DFT results

SiH₃SiH₂ on Si-terminated C54 TiSi₂(111) with preadsorbed N(CH₃)₂ (3.7 nm⁻²), slab cell with a surface area of 1.36 nm² by optB88-vdW//rev-vdW-DF2 (remark: the same calculation in rev-vdW-DF2 missed its lab check on clean surfaces) => formation energy (against SiH4(g) and H2(g)) -0.15 eV, change in adsorption energy from the clean surface (positive if weaker) 0.33 eV
CoPtO2 [R-3m] by r²SCAN => lattice constant a (hexagonal axes) 2.822 Å, lattice constant c (hexagonal axes) 17.788 Å
α-titanium, diffusion of Ti-site Mo via Ti vacancies, path: the lowest for long-range travel by RPBE => migration barrier 0.39 eV
pristine platinum (111) surface, one impact of a neutral 6.8 eV Xe atom, incident axis tilted 30° from the surface normal, two top-layer Pt atoms 1.24 and 1.32 Å off axis, slab T = 0 K, depth from the top host atom (+ below, − above) by r²SCAN molecular dynamics (remark: one trajectory, not a mean) => distance from the projectile to its nearest atom (at 1.3 fs) 4.45 Å, distance from the projectile to its nearest atom (at 24 fs) 3.76 Å, distance from the projectile to its nearest atom (at 44.4 fs) 3.15 Å, distance from the projectile to its nearest atom (at 64.9 fs) 2.56 Å, distance from the projectile to its nearest atom (at 87.6 fs) 2.12 Å, distance from the projectile to its nearest atom (at 93 fs) 2.11 Å
methylated amorphous SiO₂ with 2.8 Si-CH₃/nm² and 1.4 OH/nm² (model of SiOCH), reaction nPrCOOH → C4H7O2* + H* (by O-H scission, opening one of the surface's Si-O bonds; nPrCOOH = butanoic acid), in-plane cell area 1.45 nm² by optB88-vdW//r²SCAN+rVV10 (remark: r2SCAN+rVV10 missed its lab check on barriers; one patch of a glass that a learned potential made; the slab may have a lower form) => activation barrier (from the adsorbed state) 1.78 eV, transition-state energy (relative to the separated reactants) 0.65 eV
low-density a-InGaZnO₄ model with ρ = 5.53 g·cm⁻³, O atom (bonded to 1 In, 1 Ga and 1 Zn; 3.65 Å from the defect) at an O vacancy (charge +2; the missing O was bonded to 1 Ga and 2 Zn; nearest metals Zn at 2.3 Å, Ga at 2.3 Å, Ga at 3.0 Å, Zn at 3.2 Å and Ga at 3.8 Å) by r²SCAN (remark: not checked against measurements; a learned potential made the glass; includes a lasting rearrangement of the glass; without the cell's charged background, about 0.2 eV higher per unit of positive charge; with the core hole its sign may differ) => initial-state O 1s binding-energy shift (relative to its element's mean in the defect-free film) -0.29 eV, initial-state O 1s binding-energy shift (relative to the same atom without the defect) 0.25 eV
fluorinated α-Al₂O₃(0001) with 10.2 F/nm², top Al atom (originally bonded to 3 F and 3 O) carrying 1 CO, 1.37 nm² cell of a rebuilt version of the surface by r²SCAN+rVV10 (remark: the starting site has a lower form; the surface has many rebuilt forms, and lower ones may exist) => Bader charge of the Al atom 2.60 e, total Bader charge of the ligands 0.01 e, outward displacement of the Al atom -0.11 Å, length of the Al atom's shortest bond to the surface 1.76 Å, number of the Al atom's remaining bonds to the surface 5
Ir(111): cyclo[CCHCHCHCHCH]* → cyclo[CCCHCHCHCH]* + H* by harmonic transition-state theory on r²SCAN+rVV10//rev-vdW-DF2 (remark: the same calculation in rev-vdW-DF2 missed its lab check on barriers) => log10 of the forward rate constant in s⁻¹ (200 °C) 2.1, log10 of the forward rate constant in s⁻¹ (300 °C) 4.2, log10 of the forward rate constant in s⁻¹ (400 °C) 5.7, log10 of the backward rate constant in s⁻¹ (300 °C, per site at unit coverages) 5.1
aqueous-phase silicon–nitrogen bond hydrolysis assisted by H₃PO₄ in silicon nitride modeled as the Si(OH)₃-NHSi(OH)₃ cluster, 3 added explicit waters, c(etchant) = 1 mol/L, along the associative path by LC-ωPBE-D3(BJ)/SMD//B3LYP-D4 (remark: this method missed its lab check; the change with temperature is unreliable; ωB97M-V's Si-N barriers are far below those from measured etch rates) => log10 of the Eyring rate per bond in s⁻¹ (80 °C, 1 mol/L of etchant) 4.0, log10 of the Eyring rate per bond in s⁻¹ (160 °C, 1 mol/L of etchant) 3.4
zinc blende GaN co-doped with 8.33% Zn and 8.33% Ti on the cation sites, zero stress, one Ga₄₀Zn₄Ti₄N₄₈ special quasirandom structure (SQS) by r²SCAN+rVV10 => volume per cation site 22.86 Å³
SnCl(NH₂)⁻ formation by electron attachment to gas-phase SnCl₂(NH₂) with loss of a neutral chlorine atom by CCSD(T)//ωB97X-D3(BJ) (remark: not checked against measurements) => thermochemical threshold energy at 0 K 1.01 eV
otherwise H-covered 4H-SiC(0001) with bilayer steps, reaction Br* + H* → HBr(g) (recombinative desorption) at an atom of a step's edge and a top atom bonded to it (C-Br and Si-H), 2.62 nm² cell by transition-state theory on HSE06-D3(BJ)//r²SCAN+rVV10 (remark: r2SCAN+rVV10 missed its lab check on barriers; a spin crossing wasn't calculated; a structure isn't fully relaxed; its electronic state is in doubt) => log10 of the rate constant of crossing the barrier in s⁻¹ (1100 °C) 5.4, log10 of the rate constant of crossing the barrier in s⁻¹ (1350 °C) 6.8, log10 of the rate constant of crossing the barrier in s⁻¹ (1600 °C) 7.8
amorphous 1:1:2 indium-gallium-zinc oxide, O atom (bonded to 2 In and 2 Zn; 3.65 Å from the defect) at an O vacancy (charge 0; the missing O was bonded to 3 In and 1 Zn; nearest metals In at 1.8 Å, Zn at 1.8 Å, In at 2.2 Å, In at 2.9 Å and Zn at 3.7 Å) by r²SCAN (remark: not checked against measurements; a learned potential made the glass; with the core hole its sign may differ) => initial-state O 1s binding-energy shift (relative to its element's mean in the defect-free film) -0.06 eV, initial-state O 1s binding-energy shift (relative to the same atom without the defect) -0.03 eV
B- and P-doped silica glass with B:P:Si = 3:2:14 (simulated as Si₂₈B₆P₄O₇₅), reaction B-O + H2 → B-H + H-O of one molecule with one B-O bond, at a representative 1.35 Å B–O bond, attacked B coordinated by 3 O, leaving O by 1 B and 1 Si, B–O–Si angle 149° by r²SCAN on r²SCAN+rVV10 geometries (remark: not checked against measurements; the glass is a bond-switching model) => energy of the molecule beside the bond before it reacts (relative to the free gas and the empty glass) -0.01 eV
SrIrIn4 [Pmma], r2SCAN structure, axes b < c < a by r²SCAN + spin-orbit coupling + Boltzmann transport with a constant mean free path (remark: the same calculation in r2SCAN missed its lab check) => ordinary weak-field Hall coefficient at 295 K (negative if electron-like) (field along a) 8.65 ×10⁻¹⁰ m³/C, ordinary weak-field Hall coefficient at 295 K (negative if electron-like) (field along b) 2.54 ×10⁻¹⁰ m³/C, ordinary weak-field Hall coefficient at 295 K (negative if electron-like) (field along c) 7.58 ×10⁻¹⁰ m³/C, ordinary weak-field Hall coefficient at 295 K (negative if electron-like) (averaged over directions) 6.26 ×10⁻¹⁰ m³/C
Ta–O bond in gas-phase TaO by B2GP-PLYP-D3(BJ)//ωB97X-D3(BJ) (remark: not checked against measurements; includes a large, rough spin-orbit shift; an atom's spin-orbit lowering may be too small) => bond dissociation energy at 0 K 8.05 eV
single silicon vacancy near the boundary between SiO₂ and (001) Si₀.₇₅Ge₀.₂₅ epitaxially strained to Si, 4.8 angstroms inside the Si₀.₇₅Ge₀.₂₅ from interface 2, at a site with 1 Ge and 3 Si bonds by HSE06 (remark: one site in one model) => net spin moment (charge state +1) 1 μB, shortest distance across the vacancy, Si-Ge (charge state +1) 2.74 Å, largest Hirshfeld spin of one atom, on Si (charge state +1) 0.43 μB
Nb5Pd4As4 [I4/m], r2SCAN structure by HSE06 + Boltzmann transport with a constant mean free path (remark: the same calculation in r2SCAN missed its lab check) => apparent carrier density from the size of the mean Hall coefficient at 295 K 1.33 ×10²² cm⁻³, Hall mobility at 295 K per nm of mean free path 1.80 cm²/(V s)
clean (110) surface of tungsten, reaction Hf(NEtMe)4 → Hf(NEtMe)3* + NEtMe* (Hf(NEtMe)4 = tetrakis(ethylmethylamido)hafnium) at a full inhibitor layer of butanal (bound by butanal → C4H7O* + ½ H2; 4.0 per nm²), in-plane cell area 1.48 nm² by r²SCAN+rVV10 (remark: not checked against measurements; from a constrained structure, not a true saddle; the inhibitors move aside, over an unknown barrier) => transition-state energy (relative to the separated reactants) 3.34 eV, activation barrier (from the adsorbed state) 4.09 eV, shift of the transition-state energy by the inhibitor (inhibited less uninhibited surface, each at its best site) 6.61 eV
gas-phase addition of Si₂H₆ to MoO₂I₂ to form Mo(SiH₃O)₂I₂ by ωB97X-D3(BJ) => Si-Si distance (broken bond, in the product) 5.50 Å, Si-Si Mayer bond order (broken bond, in the product) 0.00, Si-O distance (new bond in the product) 1.67 Å, Si-O Mayer bond order (new bond in the product) 0.99, Hirshfeld charge on the Mo in the product 0.67 e, Hirshfeld charge on the Si at the reaction site in the product 0.38 e
Al on Ti's site in a stack of monoclinic ZrO₂(010) between TiN(001) electrodes, outermost electrode layer at interface 1, site coordinated by 5 N + 1 O, 9.2×10¹³ cm⁻² by HSE06 (remark: one site in one model; a hybrid's energy for a metal is a doubtful reference; not checked against measurements) => formation energy at the electrode's Fermi level (against fcc Al and hcp Ti) 1.51 eV
reaction Al(C₂H₅)₂Br* → Al(C₂H₅)Br* + C₂H₅* on Al-terminated γ-TiAl(110) by rev-vdW-DF2 (remark: this method missed its lab check; no saddle, as the path falls straight to the products; the top lies below the separated reactants or products) => energy of the proposed path's top above the adsorbed reactant -0.01 eV, energy of the proposed path's top relative to the gas-phase reactant -1.53 eV
an isolated pair of neutral Ru and Ag atoms, lowest electronic state found, classical scattering by the repulsive part of the potential, by centre-of-mass energy by scalar-relativistic MP2 (remark: not checked against measurements) => momentum-transfer cross section (at 100 eV) 4.84 Å², momentum-transfer cross section (at 300 eV) 3.13 Å², momentum-transfer cross section (at 1000 eV) 1.82 Å²
reaction Rh(hfac)(CO)2(g) + 5/2 chd(g) → Rh(s) + 5/2 C6H6(g) + 2 CF3CHO(g) + 2 CO(g) + CH4(g), chd: 1,3-cyclohexadiene, hfac: hexafluoroacetylacetonate by ωB97M-V with measured sublimation enthalpies (remark: this method missed its lab check) => reaction enthalpy at 298 K -0.74 eV
2,2,6,6-tetramethyl-3,5-heptanedione (enol) adsorbed on bare Cu2O(111), coverage 0.81 per nm², reacted: split into C11H19O2 (on Cu) and H (on O), 1 O-H bond opened by r²SCAN+rVV10 (remark: other products may be lower) => reactive adsorption energy from the gas (negative if exothermic) -1.79 eV
amorphous In-Ga-Zn oxide (In:Ga:Zn = 4:2:3), O atom (neighbours In at 2.10 Å (which has 6 O), In at 2.12 Å (6 O), In at 2.13 Å (6 O)), defect-free, quenched sample 1, 1 eV broadening, energy scale calibrated to ZnO's measured peak by LAK with a full core hole on r²SCAN geometries (remark: such values missed their lab check; a learned potential made the glass) => onset of the O K-edge absorption (where the cross-section reaches 0.25 Mb) 531.49 eV, centroid of the O K-edge absorption (over 528 to 548 eV) 538.04 eV, peak energy of the O K-edge absorption (1st of 2 peaks) 533.0 eV, peak energy of the O K-edge absorption (2nd of 2 peaks) 538.4 eV
amorphous oxide of In and Ga in the atomic ratio 1:1, O atom (bonded to 4 In; 3.63 Å from the defect) at an O vacancy holding one H (charge +1; as H on metal; the missing O was bonded to 4 In; nearest metals In at 2.2 Å, In at 2.3 Å, In at 2.4 Å, In at 2.5 Å and In at 3.7 Å) by r²SCAN (remark: not checked against measurements; a learned potential made the glass; without the cell's charged background, about 0.2 eV higher per unit of positive charge; with the core hole its sign may differ) => initial-state O 1s binding-energy shift (relative to its element's mean in the defect-free film) 0.09 eV, initial-state O 1s binding-energy shift (relative to the same atom without the defect) -0.14 eV
unsupported 8-cation-layer (101) slab cleaved from ferroelectric o-HfO₂ (Pca21), P along c, 1 F⁻ adsorbed on the P+ surface and 1 F substituting for O on the P− surface per 36 Å² by r²SCAN+rVV10 (remark: not checked against measurements) => surface energy (mean of both faces, relative to the crystal and free HF and H2O at 0 K) 1.38 J/m², energy relative to the bulk monoclinic (P21/c) phase and free HF and H2O at 0 K 435.3 meV per cation, energy of the crystal that it was cut from relative to the bulk monoclinic (P21/c) phase 44.8 meV per cation, energy change from the bare film (per pair of charges put on the faces, taking up HF and giving off H2O, negative if favorable) -4.518 eV, vacuum level at the polarization's positive face minus that at its negative face -0.61 eV, change in ionisation energy from the bare film (from the bulk band edge, mean of both faces) 0.60 eV
TaN(101̄1) surface reaction CH₃CH(CH₃)CH₃* → CH₃C(CH₃)CH₃* + H* (ε phase, N-terminated slab) by optB88-vdW//rev-vdW-DF2 (remark: not checked against measurements) => reaction energy (each species adsorbed separately) -0.53 eV
gaseous CHCCC by ωB97M-V//ωB97X-D3(BJ) (remark: not checked against measurements) => adiabatic electron affinity 3.45 eV
otherwise H-terminated Si(110), reaction SiH3Cl(g) → SiH2Cl* + H* (dissociative adsorption) at two top atoms that surface each other across a trough (bare Si and bare Si), in-plane supercell area 1.25 nm² by HSE06-D3(BJ)//r²SCAN+rVV10 (remark: r2SCAN+rVV10 missed its lab check on barriers) => activation barrier (from the adsorbed state) 0.12 eV, transition-state energy (relative to the separated reactants) -0.24 eV, reverse barrier 2.35 eV, overall barrier (largest rise from any state to a later one) 0.12 eV
Ga₂O₃ (amorphous), O atom (bonded to 3 Ga; 2.68 Å from the defect) at an O vacancy (charge +2; the missing O was bonded to 3 Ga; nearest metals Ga at 2.2 Å, Ga at 2.3 Å, Ga at 2.7 Å, Ga at 3.3 Å and Ga at 3.8 Å) by r²SCAN (remark: such values missed their lab check; a learned potential made the glass) => quadrupole coupling C_Q of ¹⁷O 5.49 MHz, field-gradient asymmetry η 0.27